First-principles data

Compound & Symmetry & Case & Functional & Remark & Result \\
\hline
zinc-blende InP & - & Cd replacing In (Cd_In), optimal growth conditions for forming the defect & r2SCAN+rVV10 with HSE06 band edges & - & ΔH_f (E_F = E_VBM + E_g/2) 0.43 eV \\
Zn(V0.375Al0.625)2O4 & I41/amd, #141 & random mixed crystal & r2SCAN+U & - & volume per atom 9.9 A^3/atom \\
CuAlTeO6 & P42nm, #102 & (1 0 0) face, outermost layer 3 O, subsurface CuAlTe, pattern: 1 of 2 that end so & DFT-r2SCAN & - & local magnetic moment of the topmost Cu atoms 0.21 μB \\
Cd3Zn2TeSe4 & Imm2 & (010) surface, ending in CdSe over Zn, from the bulk band edges & r2SCAN+rVV10 & - & ionization energy 5.37 eV \\
diamond cubic Si & - & S-Au pair (S_Si–Au_Si) & DFT-HSE06 & - & M_tot (q = 0) 1 μB; M_tot (q = -1) 0 μB \\
Y2O3 & Ia-3 & Si migration by the interstitial mechanism, bixbyite, charge +4 & DFT-HSE06 & - & 3D migration barrier 3.17 eV \\
Bi2Pt2O7 & Fd-3m, #227 & (1 1 1) face, outermost layer 3 O, subsurface BiPt3 & DFT-r2SCAN & - & workfunction 4.91 eV \\
GeAs2O4 & P21/c & Ge vacancy, in the growth that favours it most & r2SCAN with HSE06 band edges & further charges may be stable & ΔH_f (E_F = E_VBM + E_g/2) -0.99 eV \\